First-principles data

OH-covered a-Al2O3 with 7.2 OH nm⁻², reaction O-H* + HfCl4 → O-HfCl3* + HCl (first ligand exchange), 1.11 nm² cell | transition-state theory on HSE06-D3(BJ)//r2SCAN+rVV10 (remark: r2SCAN+rVV10 missed its lab check on barriers; one patch of a glass that a learned potential made; other bonds change too; the products lie above the transition state; the saddle may be that of another motion) | log10 k_ads→TS (k in s⁻¹) at 100 °C: 4.5 | log10 k_ads→TS (k in s⁻¹) at 200 °C: 6.6 | log10 k_ads→TS (k in s⁻¹) at 300 °C: 8.1 | log10 k_ads→TS (k in s⁻¹) at 400 °C: 9.1
pseudomorphic Al0.25Ga0.75N/GaN(0001), N atom (bonded to 1 Al at 1.91 Å and 3 Ga at 1.95 to 1.96 Å; 3.9 Å from the defect's centre; 3.5 Å into the Al0.25Ga0.75N from the interface at the Ga face (0001) of GaN) at interstitial H (charge -1; 2.3 Å into the Al0.25Ga0.75N from the interface at the Ga face (0001) of GaN) in a stack | HSE06 ΔSCF (remark: atoms' shifts narrowly missed their lab check; one small model of the interface; the alloy is an ordered stand-in; includes this model's interface dipole) | N 1s XPS peak shift towards higher binding energy from the mean peak position inside defect-free GaN: -0.37 eV
substitutional Cl on the O site in amorphous In-Zn-O (In:Zn = 2:1), at an O site originally bonded to In at 2.10 Å, In at 2.18 Å, In at 2.26 Å, In at 2.26 Å | HSE (remark: a learned potential made the glass; not checked against measurements; one site in one model; the ion has left its site, so it's more like an interstitial near a neutral vacancy) | transition level (-/+) below Ec: -0.98 eV
amorphous 1:1:2 indium-gallium-zinc oxide, Zn atom (bonded to 4 O; 3.21 Å from the defect) at an O vacancy holding two H (charge +2; as one H on metal and a hydroxyl; the missing O was bonded to 3 In and 1 Zn; nearest metals Zn at 1.9 Å, In at 2.0 Å, In at 2.3 Å, In at 2.9 Å and Zn at 3.7 Å) | r²SCAN (remark: not checked against measurements; a learned potential made the glass; without the cell's charged background, about 0.2 eV higher per unit of positive charge; with the core hole its sign may differ) | Zn 1s XPS binding energy shift (initial-state approximation) referenced to the mean of all Zn sites in the defect-free film: -0.21 eV | defect-induced initial-state shift in the Zn 1s binding energy of the same atom: 0.20 eV
non-crystalline Al2O3 layer over a non-crystalline In3GaZn2O8 underlayer, O atom (bonded to 3 Al at 1.74 to 1.91 Å; 2.8 Å from the defect's centre; 3.2 Å into the amorphous Al2O3 from the interface) at an O vacancy with added N (charge 0; spin moment 1 μB; 5.3 Å into the amorphous Al2O3 from the interface) in a stack | HSE06 ΔSCF (remark: atoms' shifts narrowly missed their lab check; one small model of the interface; the mean of any spin-split line) | ΔEB(O 1s) relative to the same atom in the defect-free system: -0.12 eV
V_O defect in amorphous InGaZnO4 generated with a cooling rate of 3 K/ps, 168-atom sample no. 1, Fermi level at the conduction band minimum, against ½O2 | HISS (remark: a learned potential made the glass; not checked against measurements; the highest saddle's energy is only estimated) | formation plus migration energy for long-range diffusion, from the lowest-energy site, charge state +2: 4.89 eV
the gas-phase abstraction SiH3N(CH3)2 + CH3 → SiH3N(CH2)(CH3) + CH4 | transition-state theory with Eckart tunneling on CCSD(T)//ωB97X-D3(BJ) (remark: this method's rates of abstraction were about tenfold off measurements) | log10 of the high-pressure-limit rate constant (cm³ molecule⁻¹ s⁻¹) at 100 °C: -18.0 | log10 of the high-pressure-limit rate constant (cm³ molecule⁻¹ s⁻¹) at 200 °C: -17.0 | log10 of the high-pressure-limit rate constant (cm³ molecule⁻¹ s⁻¹) at 300 °C: -16.3 | log10 of the high-pressure-limit rate constant (cm³ molecule⁻¹ s⁻¹) at 400 °C: -15.8
Pt diffusion in fcc Cu (bulk) | GGA-PBEsol (remark: the same calculation in r2SCAN missed its lab check) | Ea (diffusion, incl. any defect formation): 2.43 eV
Mo(110) (clean surface), reaction CF3C2H4SH → C3H4F3S* + H* (by S-H scission), 1.12 nm² cell | optB88-vdW//r2SCAN+rVV10 (remark: not checked against measurements) | reaction energy before product desorption, relative to the separated reactants: -3.21 eV
Si(OEt)4 adsorbed on Si(111), with one H on each top Si atom, coverage 0.87 per nm², intact | ωB97M-V//r2SCAN+rVV10 (remark: not checked against measurements) | adsorption energy (negative if bound): -0.70 eV
beta-Si3N4 in P63/m, Si on N's site next to interstitial H, charge -1, spin 1/2, on the N site with 3 Si at a mean 1.74 Å, about C1 symmetry, nucleus: Si with 1 H at 1.57 Å and 3 Si at 2.14 to 2.22 Å, part of the defect and with the most spin | r2SCAN on HSE06 geometries (remark: this charge is never the stable one; the isotropic part lacks core polarization) | A_iso(²⁹Si): -474 MHz | ²⁹Si anisotropic hyperfine parameter b (with A∥ = a + 2b): 14.5 MHz
interstitial H in amorphous In-Ga-Zn oxide (In:Ga:Zn = 3:1:2) | DD-PBE0 + transition-state theory with r2SCAN prefactors (remark: a learned potential made the glass; the activation energy is too high, to judge by measurements) | inter-sample standard deviation of the diffusivity activation energy, charge state +1, between 100 and 400 °C: 0.21 eV
AlMe2(OiPr) adsorbed on bare Ru(0001), coverage 0.99 per nm², intact | r2SCAN+rVV10 (remark: at best metastable, as a reacted form is lower in r2SCAN+rVV10) | shortest interfacial Al-Ru bond, adsorbate Al to substrate Ru: 2.53 Å | shortest interfacial C-Ru bond, adsorbate C to substrate Ru: 2.53 Å | shortest interfacial O-Ru bond, adsorbate O to substrate Ru: 2.19 Å | maximum change in Al–O bond length upon adsorption: 0.067 Å | maximum change in Al–C bond length upon adsorption: 0.059 Å | maximum change in C–H bond length upon adsorption: 0.019 Å
CH3C(CH)CH2* dissociation to CH3C(CH)CH* + H* over the hexagonal MoSi2(10-11) surface with Si termination | optB88-vdW//rev-vdW-DF2 (remark: not checked against measurements) | reaction energy at infinite separation of the adsorbed species: -0.44 eV
interstitial O in an Mo(110)-electroded amorphous Al2O3 stack with an areal O excess of 6.2 nm⁻², 3.5 Å from the electrode's outer plane at interface 1, in the amorphous Al2O3, 8.9×10¹³ per cm² | r²SCAN (remark: one site in one model; the defect moves or rebonds away from this site) | number of electrons transferred from the defect to the electrode (Bader): -1.00 | Bader charge of the O atom: -1.72 e | nearest-neighbor distance of the O atom, to Al: 1.75 Å
gas-phase reaction In(iPr)Cl2 → InCl2 + iPr | PBE0-D3(BJ) (remark: not checked against measurements) | bond dissociation enthalpy (BDE) at 298 K: 214.0 kJ mol⁻¹ | ΔrS(298 K, 1 bar): 182 J/(mol K)
α-quartz silicon(IV) oxide in P3_221, trigonal, germanium-boron pair (Ge_Si–B_Si), charge 0, spin 1/2, about C1 symmetry, nucleus: Si with 4 O at 1.61 to 1.62 Å, 3.65 Å from the atom with the most spin | HSE (remark: the isotropic part lacks core polarization) | A_iso(²⁹Si): 0.97 MHz | ²⁹Si anisotropic hyperfine parameter b (with A∥ = a + 2b): -0.31 MHz
clean Mo(110) vs. amorphous SiO2 with 4.1 OH/nm², initial uptake of MoO2Cl2 after the inhibitor bis(dimethylamino)dimethylsilane (100 Pa; a layer with a one-molecule gap in each cell wherever it stays), precursor at 10 Pa | transition-state theory on rev-vdW-DF2//r2SCAN+rVV10 (no better than guessing on published processes) (remark: this method missed its lab check on sticking probabilities; first steps on ideal surfaces, not a film's selectivity; one patch of a glass that a learned potential made; the slab has a lower form; this approach missed its lab check on selectivity; uptake on Mo(110) is rough) | log10 of the Mo(110)/SiO2 uptake rate ratio at 250 °C: 7.4
chlorinated monoclinic HfO2(-111), with 2.3 terminal Cl and 6.9 bridging Cl per nm², one impact of a neutral 25 eV Ar atom, incident along the normal, aimed at a point 0.1 Å from the highest atom, which is Cl, on a line that passes 0.07 Å from Cl 2.1 Å above the top and 0.70 Å from Hf 0.2 Å below the top, slab at 0 K | r2SCAN molecular dynamics (remark: one trajectory, not a mean) | kinetic energy of the remaining atoms at the end of the simulation (334 fs): 7.28 eV | potential energy change at the end of the simulation (334 fs): 11.05 eV | energy extracted by the damping forces emulating the rest of the solid over the whole 334 fs run: 6.58 eV
monoclinic Hf0.5Zr0.5O2 (P21/c), clamped to the polar phase's (111) plane at 0% biaxial strain, in its own lowest orientation, one quasi-random Hf16Zr16O64 cell | r²SCAN (remark: not checked against measurements; the monoclinic phase is strongly distorted) | smallest pseudocubic lattice constant: 5.085 Å | intermediate pseudocubic lattice constant: 5.191 Å | longest cell edge in the pseudocubic setting: 5.419 Å
gaseous VI, name: vanadium monoiodide | B2GP-PLYP-D3(BJ)//ωB97X-D3(BJ) (remark: not checked against measurements; a ground state's spin is unsure; probably a little low, as the bonds to iodine come out too short) | vertical photodetachment energy of the anion: 1.28 eV
C6H6-covered Al-terminated γ-TiAl(110), 1.37 nm² cell | r2SCAN+rVV10//rev-vdW-DF2 (remark: not checked against measurements; the slab's lower magnetic state isn't used) | integral adsorption energy per adsorbate at 0.7 nm⁻² (negative if bound): -0.50 eV | integral adsorption energy per adsorbate at 1.5 nm⁻² (negative if bound): -0.49 eV | integral adsorption energy per adsorbate at 2.2 nm⁻² (negative if bound): -0.48 eV | integral adsorption energy per adsorbate at 2.9 nm⁻² (negative if bound): -0.50 eV
amorphous In-Ga-Zn oxide (In:Ga:Zn = 2:3:1), O atom (bonded to 1 In, 1 Ga and 2 Zn; 3.98 Å from the defect) at an O vacancy holding one H (charge -1; as H on metal; the missing O was bonded to 1 In and 2 Ga; nearest metals Ga at 2.0 Å, In at 2.1 Å, Ga at 2.2 Å, Ga at 2.6 Å and Ga at 3.4 Å) | r²SCAN (remark: not checked against measurements; a learned potential made the glass; it may ionize in a larger cell; metals trap two of the electrons, and in HSE06 such forms are almost never as stable as charge +1; without the cell's charged background, about 0.2 eV higher per unit of positive charge; with the core hole its sign may differ) | O 1s XPS binding energy shift (initial-state approximation) referenced to the mean of all O sites in the defect-free film: 0.20 eV | defect-induced initial-state shift in the O 1s binding energy of the same atom: 0.01 eV
tantalum disilicide in P6_222, hexagonal, substitutional N on the Si site at a stacking fault on the (0001) plane, with a shift of 1/6[2-1-10] | RPBE on r2SCAN geometries (remark: not checked against measurements; the reference site may not be converged; a lower structure may be missing) | segregation energy at the site closest to the fault plane (negative = bound): -0.002 eV | segregation energy at the lowest-energy site near the fault (negative = bound): -0.687 eV